First-principles data

Within r2SCAN with half a core hole, an O atom (neighbours Ga at 2.06 Å (which has 5 O), Zn at 2.09 Å (5 O), In at 2.11 Å (6 O), In at 2.23 Å (6 O)) in non-crystalline In–Ga–Zn oxide with [In]:[Ga]:[Zn] = 2:1:1 (defect-free quenched model 2 in its rearranged, lower-energy state, convolved with a 1 eV broadening function, energy axis calibrated on the observed ZnO peak) (remark: not checked against measurements; a learned potential made the glass) is found to have a X-ray absorption cross-section σ at O K-edge peak 1 of 3 of 0.97 Mb, an O K-edge XANES peak height (absolute cross section, 2nd of 3 peaks) of 1.11 Mb and a σ_peak (O K-edge XAS, peak 3 of 3) of 0.75 Mb. Dimethylbis(methylcyclopentadienyl)hafnium adsorbed on a full inhibitor layer of acetic acid (bound by AcOH + OH* → C2H3O2* + H2O; 6.7 per nm²), less one molecule per cell, on amorphous HfO2 with 6.7×10¹⁴ OH/cm² (1.19 nm² supercell, gas pressure 10 Pa) was studied in transition-state theory on HSE06-D3(BJ)//r2SCAN+rVV10 (remark: not checked against measurements; one patch of a glass that a learned potential made; with estimated vibrations), where its log₁₀ of the equilibrium fractional surface coverage of the undissociated molecule at 250 °C, reactions excluded equals -7.4. The reaction Al(dmae)2* + F* → Al vacancy + AlF(dmae)2(g) (dmae = 2-dimethylaminoethoxide) at a top Al atom (originally bonded to 6 F) on α-AlF3(01-12) at its sixfold site (1.92 nm² cell) was studied in RPBE//r2SCAN+rVV10 (remark: not checked against measurements; crowded by its periodic images), where its etch product desorption energy equals 1.29 eV. Within HSE06-D3(BJ)//r2SCAN+rVV10, the ligand transfer F* + HI → I* + HF, which hands I to a top Ga atom (originally bonded to 3 F and 2 O) on fluorinated β-Ga2O3(010) with 11.6×10¹⁴ F/cm² (simulation cell with a 1.37 nm² cross-section parallel to the surface) (remark: r2SCAN+rVV10 missed its lab check on barriers; a higher saddle may lie on the way; the ligand ends on another atom; the saddle covers only a later part of the step; the saddle may be that of another motion; the surface is metastable, as it has a lower form) is found to have an overall barrier including desorption (largest rise from any state to a later one) of 0.59 eV. lanthanum-doped wurtzite AlN (33.3% of cation sites) (film orientation (0001), +1% biaxial strain, Al32La16N48 simulation cell, one quasi-random structure) was studied in DFT (LDA) (remark: not checked against measurements), where its a equals 3.381 Å and its cell length c equals 5.301 Å. Within harmonic transition-state theory on RPBE//rev-vdW-DF2, the elementary step CH2CC* + * → CH2C* + C* on Ru(0001) is found to have a log10 of the forward rate constant in s⁻¹ at 200 °C of 2.1, a log10 of the forward rate constant in s⁻¹ at 300 °C of 4.0, a log10 of the forward rate constant in s⁻¹ at 400 °C of 5.3 and a log10 of the reverse rate coefficient in s⁻¹ per surface site at 300 °C, for unit coverages of the reacting species of -0.3. a freestanding (0001)-oriented film of wurtzite GaN (P63mc, 3 cation layers thick) (2×2 in-plane cell, positive termination decorated with F⁻ and negative termination with H⁺, 3 of each per 35 Å²) was studied in r2SCAN+rVV10 (remark: not checked against measurements; sensitive to the arrangement of H; the k-mesh can miss a band edge), where its ionization potential (IP) on the positive-polarization side equals 7.53 eV, its IP on the negative side of the polarization equals 4.41 eV, its electron affinity (EA) on the face with positive polarisation charge equals 5.08 eV, its P− surface electron affinity equals 1.96 eV and its computed VBM–CBM gap (counting any surface states) equals 2.45 eV. Within DFT-r2SCAN, a Si dangling bond back-bonded to three C atoms near the Al2O3/4H-SiC(0001) interface (0.8 Å into the 4H-SiC from interface 1, the Si face, (0001), of 4H-SiC against Al2O3, total charge 0, reaction: Si• + HF → Si-F + H) (remark: one path at one site in one model; a route with other bond changes is lower; not checked against measurements) is found to have a saddle-point energy relative to the neutral dangling bond and HF at infinite separation of 0.43 eV. an isolated neutral Ni–Ge atom pair (lowest state found, referenced to the free atoms) was studied in scalar-relativistic r2SCAN (remark: not checked against measurements), where its two-body interaction energy at 1.2 Å separation equals 33.19 eV, its two-body interaction energy at 1.3 Å separation equals 19.32 eV, its two-body interaction energy at 1.4 Å separation equals 10.52 eV, its two-body interaction energy at 1.5 Å separation equals 4.986 eV, its two-body interaction energy at 1.6 Å separation equals 1.538 eV and its two-body interaction energy at 1.8 Å separation equals -1.799 eV. Ir(CH3C(O)CC(CH3)O)(CO)2 adsorbed on Ir(111) was studied in rev-vdW-DF2, where its q_Bader(ads) equals -0.47 e, its ΔΦ_ads at an area of 1.61 nm² per adsorbate equals -0.51 eV and its largest harmonic frequency of the adsorbed species equals 3060 1/cm. Within r2SCAN+rVV10//rev-vdW-DF2, SiBr2* → SiBr* + Br* on Si-terminated C54-TiSi2(111) (17.6 preadsorbed Si/nm²) (1.36 nm² of surface per periodic cell) (remark: the same calculation in rev-vdW-DF2 missed its lab check on clean surfaces' barriers; the layer has a lower arrangement that the search missed; the barrier may be far too high, as the path may not begin at the reactant's lowest pose; the surface itself rearranges; the layer rearranges into a lower form than its reference; the search may have missed a lower arrangement of the layer) is found to have an E_TS relative to the gas-phase reactant of -2.73 eV. Within DD-RSH-CAM, a Be_In center in bixbyite In2O3 (24d site, 6-fold O coordination, mean distance 2.19 Å) is found to have a nearest-neighbor Be-O distance (charge state -1) of 1.61 Å and a Δr(Be) from the lattice site, q = -1 of 0.87 Å. BH2OC(CH3)(CHC(CH3)(O)) on Rh(111) was studied in optB88-vdW//rev-vdW-DF2 (remark: the same calculation in rev-vdW-DF2 missed its lab check on binding energies; some starts fell apart, so it may be short-lived), where its G_ads (harmonic), 10 Pa, 200 °C equals -0.31 eV, its G_ads (harmonic), 10 Pa, 300 °C equals 0.00 eV and its G_ads (harmonic), 10 Pa, 400 °C equals 0.30 eV. Si–O bond cleavage in Si(OSiH3)2F-OSiH3 (a cluster model of SiO2) by HF2⁻ in aqueous solution (3 added explicit waters, c(etchant) = 1 mol/L, along the associative path) was studied in ωB97M-V/SMD//B3LYP-D4 (remark: this method missed its lab check; B3LYP-D4 and ωB97M-V disagree, so the saddle may be misplaced), where its free energy of activation ΔG_act (25 °C, max. rise from reactants or any prior minimum) equals 44.5 kJ mol⁻¹, its log10 of the pseudo-first-order Eyring rate constant per bond in s⁻¹ at 25 °C and 1 mol/L etchant equals 5.0 and its Eyring log(k_2/M⁻¹ s⁻¹) per bond at 25 °C and infinite dilution equals 5.0. the gas-phase protolysis MoO2Br2 + CH3CH(CH3)OH → MoO2(CH3CH(CH3)O)Br + HBr was studied in r2SCAN-D4//ωB97X-D3(BJ) (remark: the same calculation in ωB97M-V missed its lab check on activation energies), where its activation enthalpy at 298 K relative to the separated reactants on the singlet surface equals 11.1 kJ mol⁻¹. Within r2SCAN ΔSCF, an In atom (neighbours O at 2.06, 2.19, 2.24 and 2.32 Å; H at 1.73 Å; nearest metal Zn at 2.94 Å; 1.73 Å from the defect) at an O vacancy holding one H (charge +1; as H on metal; the missing O was bonded to 3 Ga and 1 Zn; nearest metals Ga at 2.1 Å, Zn at 2.2 Å, Ga at 2.4 Å, Ga at 2.5 Å and Ga at 3.1 Å) in amorphous InGaZnO4 with a low mass density of 5.53 g cm⁻³ (remark: not checked against measurements; a learned potential made the glass; the structure isn't a minimum in HSE06; without the cell's charged background, about 0.2 eV higher per unit of positive charge) is found to have an In 3d chemical shift in binding energy, referenced to the average of all In sites in the defect-free film of 0.22 eV. Within r2SCAN+rVV10, the reaction N-Hf(NMe2)3* + NH3 → N-Hf(NH2)(NMe2)2* + HNMe2 (co-reactant's ligand exchange; following N-H* + Hf(NMe2)4 → N-Hf(NMe2)3* + HNMe2; the grafted Hf is bonded to one NH and one NH2 of the surface) on β-Si3N4(0001) substrate with reactive-site densities of 6.0 NH2/nm² and 6.0 NH/nm² (cell cross-section 1.50 nm² parallel to the surface) is found to have a zero-point correction to E_a from the adsorbed state of -0.15 eV, a ZPE contribution to the saddle-point energy relative to the separated reactants of -0.03 eV, a zero-point correction to E_ads before reaction of 0.12 eV and a zero-point energy correction to the reaction energy from the separated reactants to the separated products of 0.08 eV. a free-standing (101) slab of tetragonal (P42/nmc) Hf0.5Zr0.5O2 with 3 cation layers (indices in the a, b, c = 3.6, 3.6, 5.2 Å setting, Hf/Zr alternating plane by plane, after adsorption of 4 H2O per side per 45 Å² cell) was studied in r2SCAN+rVV10 (remark: not checked against measurements; it may have no barrier to the lower form; sensitive to the arrangement of H; only metastable), where its mean bond distance of OH bridging 3 cations on the side with the lower vacuum level equals 2.36 Å, its avg. Bader charge of 3-fold cation-coordinated OH on the slab face with lower E_vac equals -0.71 e, its mean bond length of H2O with 1 nearest-neighbour cation at the face of lower vacuum energy equals 2.45 Å and its mean q_Bader of H2O bound to 1 cation (face with lower E_vac) equals -0.02 e. Within r2SCAN + T-matrix, a H_As center in zinc-blende InAs (q = +2, H displaced from the lattice site on relaxation, similar to a vacancy–interstitial complex) (remark: not checked against measurements; the defect's scattering is probably a little low; a weak resonance can come from the cell's size; the host's gap nearly or wholly closes in this functional) is found to have a frequency of resonant phonon scattering of 2.4 THz. Within HSE06 (relaxed in HSE06), O-site vacancy in amorphous quaternary In–Ga–Zn–O, In:Ga:Zn = 2:1:3 (sample #4, 162 atoms) (remark: a learned potential made the glass; not checked against measurements; corrected for the glass's own relaxation) is found to have a percolation threshold energy for long-range hopping above the most stable site, charge state +2 of 1.69 eV. An As_Al center in corundum (Al2O3) (N_defect = 1E+20 cm-3, zero defect charge) was studied in PBEsol (partly with r2SCAN force constants) + T-matrix and Boltzmann transport (remark: the same calculation in r2SCAN missed its lab check), where its average mass-only phonon-defect scattering rate at 2 THz equals 0.30 ns⁻¹, its average mass-only phonon-defect scattering rate at 3 THz equals 2.1 ns⁻¹, its average mass-only phonon-defect scattering rate at 4 THz equals 11 ns⁻¹, its average mass-only phonon-defect scattering rate at 6 THz equals 150 ns⁻¹, its average mass-only phonon-defect scattering rate at 8 THz equals 77 ns⁻¹ and its average mass-only phonon-defect scattering rate at 12 THz equals 36 ns⁻¹. Within PBEsol ΔSCF on r2SCAN+rVV10 geometries, an N atom (in a molecule with no bond to the surface; bonded to 2 C and Sn; accepting an H bond from O; one of 3 alike) of intact adsorbed Sn(NMe2)4 on SiO2(101) (α-cristobalite, single SiOH: 4.9 nm⁻²) (surface coverage 0.61 nm⁻²) (remark: not checked against measurements) is found to have a N 1s CLS w.r.t. N coordinated to 2 C and 1 Sn in a free Sn(NMe2)4 molecule of 1.15 eV. erbium-doped wurtzite GaN (16.7% of cation sites) (fully relaxed, single Ga40Er8N48 SQS, single domain) was studied in DFT (LDA) (remark: the same calculation in r2SCAN+rVV10 missed its lab check), where its d33 piezoelectric coefficient equals 7.3 pm/V, its d31 piezoelectric coefficient equals -3.3 pm/V, its d15 piezoelectric coefficient equals -4.3 pm/V and its piezoelectric strain coefficient d33,f of a laterally clamped film, along c equals 4.61 pm/V. Within DFT-r2SCAN, the Ru-Cl pair (Ru on Cu's site and Cl on Cu's site) in Cu (Fm-3m, no. 225) (supercell of 108 sites, pair distance 4.49 Å, ideal sites 4.37 Å apart, 2 shared host neighbours) (remark: this method missed its lab check on indium's pairs in Cu and Ag; the interaction reaches far, so further shells and periodic images may matter) is found to have an E_bind (> 0 attractive, < 0 repulsive) of 0.078 eV.